crystal, symmetry, theory, result
PbMg2P2, No. 164, DFT-r2SCAN, ΔHf -0.53 eV per atom
orthorhombic calcium dibromide, -, DFT-HSE06, theoretical minimum vertical gap between the valence and conduction bands 5.94 eV
Mg4RhPd3, Im-3m, "phonons alone in r2SCAN, at 300 K", electron mean free path λ at room temperature (r2SCAN) 41.4 nm
BeRb2SiO4, No. 5, DFT-r2SCAN, net spin moment 0.00 μB per atom